Calculated properties

Crystal & System & Theory & Remark & Core-level W 4f7/2 binding energy (from the Fermi level, calibrated to one measured line) [eV] & Core-level W 4f7/2 binding-energy shift (relative to the substrate's own line) [eV] \\
\hline
bare W(110) & surface W atom (bonded to 10 W, and to Ti of the adsorbate; level with the adsorbate-free surface's top heavy atom; one of 2 alike) beside the adsorbed product of the step TiCl2* → TiCl* + Cl* (earlier: TiCl4 dissociates at its bond to Cl, then the fragment gives Cl to the face), coverage 0.88 per nm² & PBEsol ΔSCF on r²SCAN+rVV10 geometries & its lab check passed, but had no case like this; the product may have lower forms & 30.93 & -0.46 \\